DFT results

Zr2Rh (I4/mcm) | LDA | calculated band gap 0.0 eV; vs expt.: band gap 0 eV (a metal, no gap)
LiI (Fm-3m), (110) surface, 8.5 Å film | PBE | surface energy per unit area 0.1 J m-2
RbKTiCl6 (F-43m), V substituting for Ti, 1 in 4 | PBEsol | lattice parameter a 9.764 Å | mean distance between the dopant and its 6 nearest neighbours 2.303 Å | change in average atomic volume -0.543 %
orthorhombic TiMo (Cmmm, No. 65), Va_Ti^{×} defect, supercell of 32 atoms, under molybdenum-rich conditions | LDA | energy of formation 2.7 eV
trigonal AlBN2 (P3m1, No. 156), (11-20) facet, film 4.3 angstroms in thickness | vdW-DF-cx | calculated band gap 1.5 eV
tetragonal Nb2WCrN2 (P4mm, No. 99), (110) facet, film 8.7 angstroms in thickness | PBE (remark: doubtful) | DOS within ~0.2 eV of EF 0.470 states/eV per atom
tetragonal ordered Mg0.5Cd0.5Te (P-4m2, No. 115) | r2SCAN | lattice parameter a 4.611 Å | c-axis length 6.485 Å
orthorhombic IrNi2Au (Pmmm, No. 47), (110) facet, film 8.7 angstroms in thickness | PBEsol (remark: doubtful: it includes the strain energy of another functional's geometry) | surface energy per unit area 1.9 J m-2
wurtzite AlN, As_N defect, on 1 of 18 sublattice sites | HSE06@PBE | calculated largest gap near EF 4.009 eV | calculated HOMO-LUMO gap 4.009 eV; vs expt.: undoped AlN (2H, P63mc): band gap 6.2 eV (300 K)
ordered In0.5Ga0.5Te0.5Se0.5, isolated sheet | PBE (remark: doubtful) | conduction band minimum below the vacuum level 4.1 eV
orthorhombic SnS (Pnma, No. 62) | PBE | formation enthalpy -0.4 eV atom⁻¹; vs expt.: formation enthalpy -100 kJ/mol (298 K)
monoclinic AlGa2B3N6 (Cm, No. 8), (010) facet, film 8.6 angstroms in thickness | HSE03 (remark: doubtful: the cells may differ in a second way, such as a distortion that only some of them made, so their differences needn't come from the stated change) | ionization energy 5.9 eV
tetragonal ordered SrHf0.5Ti0.5O3 (I4/m, No. 87), (100) facet, film 11.2 angstroms in thickness | PBEsol | surface energy per unit area 1.2 J m-2
monoclinic GaAlNP (Cm, No. 8) | PET-OMAD-S (machine-learned potential) (remark: without LO-TO splitting) | maximum zone-center phonon frequency (no LO-TO splitting) 571 1/cm
Hf2Zr2CN3 (C2/m) | PBE | calculated band gap 0.0 eV
hexagonal Y2O3 (P-3m1, No. 164), N_O defect (6-fold site), doped at 1 in 18, biaxially strained by +1% in the (0001) plane | PBE | substitution energy E_sub 5.2 eV
Ba2HfZrO6 (P4/mmm) | HSE06@PBE | calculated band gap 5.1 eV
hexagonal ordered Sn1.5Ge1.5PN3 (P-6, No. 174) | revPBE | DOS within ~0.4 eV of EF 0.165 states/eV per atom
tetragonal TiMoRh3Co3 (P4mm, No. 99) | PBEsol | lattice parameter a 3.688 Å | c-axis length 7.323 Å
2H-WS2 (P63/mmc), neutral W vacancy, 24-atom cell, W-rich | LDA (remark: doubtful: it includes the strain energy of another functional's geometry) | energy of formation 6.7 eV
hexagonal TaMoS4 (P-6m2, No. 187), Br_S defect (next to 3 Mo), on 1 of 16 sublattice sites | PBE+D3(BJ) | lattice parameter a 3.235 Å | c-axis length 11.96 Å | mean distance between the dopant and its 3 nearest neighbours 2.597 Å | change in average atomic volume 0.036 %
InGaAs2 (P1), neutral As vacancy (site 2 of 6), 24-atom cell, from the pure elements | r2SCAN | energy of formation 2.9 eV
cubic SrPtSi (P213, No. 198) | WC | DOS within ~0.4 eV of EF 0.245 states/eV per atom
fluorite CdF2, (111) facet, film 15.8 angstroms in thickness | RPBE (remark: doubtful: it includes the strain energy of another functional's geometry) | surface energy per unit area 0.2 J m-2
trigonal GeSiCSn (P3m1, No. 156), (11-20) facet, film 7.4 angstroms in thickness | r2SCAN | ionization energy 4.7 eV
orthorhombic ordered Zr0.25Ti0.75S2 (Cmmm, No. 65) | PBE | lattice parameter a 8.437 Å | length of lattice vector b 8.438 Å | c-axis length 6.986 Å | crystal density 3.281 g/cm3 | average nearest-neighbor distance ⟨dNN⟩ 2.392 Å | mean Zr–neighbor distance (6 nearest neighbors) 2.541 Å
orthorhombic PbSnO3 (Cmcm, No. 63), Va_Sn^{×} defect, 30 atoms per supercell, pure elements as reference | r2SCAN+D3(BJ) | energy of formation 8.1 eV
trigonal Pb2SnS2Se (P3m1, No. 156) | MACE-MPA-0 (machine-learned potential) | bulk modulus K 44 GPa
tetragonal Li3Cl2I (I4/mmm, No. 139), (100) facet, film 3.9 angstroms in thickness | LDA | ionization energy 5.5 eV
L12 TiCo3 (Pm-3m, No. 221), (111) facet, film 4.1 angstroms in thickness | MEAM (force field) | surface energy per unit area 2.3 J m-2
cubic ordered CdTe0.25Se0.75 (P-43m, No. 215) | bond-order (force field) | cell volume per atom 29 Å^3/atom
InGa2AlO6 (Cm), neutral O vacancy (next to 2 Ga and 1 In), 30-atom cell | r2SCAN+D4 | calculated largest gap near EF 2.347 eV | calculated HOMO-LUMO gap 2.347 eV